First-principles data

rhombohedral MnFeSnSb$_{2}$(PO$_{4}$)$_{6}$ (R3, rhombohedral) | r2SCAN+U | shear modulus 42 GPa | Young's modulus 105 GPa